At the r2SCAN level, RbKMg₆Cd₂P₆ (space group Fmm2, no. 42) shows a ΔE_mix vs. Pmm2 KMg₃CdP₃ and Pmm2 RbMg₃CdP₃ of 0.485 meV atom⁻¹.